Calculated properties

r2SCAN gives Al₂Cu₉Ca₃ in Immm a 400–700 nm absorption cross section per volume of a sphere in water in the small-particle limit of 28 μm²/μm³ and a 700–1350 nm absorption cross section per volume of a sphere in water in the small-particle limit of 3.8 μm²/μm³.

r2SCAN predicts that Sc2Pt9Bi in P4/mmm has a 400–700 nm absorption cross section per volume of a sphere in water in the small-particle limit of 8.2 μm²/μm³ and a 700–1350 nm absorption cross section per volume of a sphere in water in the small-particle limit of 3.3 μm²/μm³.

r2SCAN predicts that AlCaAs in Cmcm has a 400–700 nm absorption cross section per volume of a sphere in water in the small-particle limit of 6.2 μm²/μm³ and a 700–1350 nm absorption cross section per volume of a sphere in water in the small-particle limit of 1.7 μm²/μm³.

r2SCAN gives Sn₄Zn₃RhSr₂ in P-4m2 a 400–700 nm absorption cross section per volume of a sphere in water in the small-particle limit of 19 μm²/μm³ and a 700–1350 nm absorption cross section per volume of a sphere in water in the small-particle limit of 6.5 μm²/μm³.

r2SCAN predicts that GaSr₂Si₃ in Fmmm has a 400–700 nm absorption cross section per volume of a sphere in water in the small-particle limit of 18 μm²/μm³ and a 700–1350 nm absorption cross section per volume of a sphere in water in the small-particle limit of 11 μm²/μm³.

r2SCAN predicts that Ni2RhCu5 in Pbam has a 400–700 nm absorption cross section per volume of a sphere in water in the small-particle limit of 16 μm²/μm³ and a 700–1350 nm absorption cross section per volume of a sphere in water in the small-particle limit of 3.5 μm²/μm³.

r2SCAN gives Ga₆CuCa₂ in P-3m1 a 400–700 nm absorption cross section per volume of a sphere in water in the small-particle limit of 14 μm²/μm³ and a 700–1350 nm absorption cross section per volume of a sphere in water in the small-particle limit of 3.3 μm²/μm³.

r2SCAN gives Zr4RhAg in P4/mmm a 400–700 nm absorption cross section per volume of a sphere in water in the small-particle limit of 14 μm²/μm³ and a 700–1350 nm absorption cross section per volume of a sphere in water in the small-particle limit of 4.5 μm²/μm³.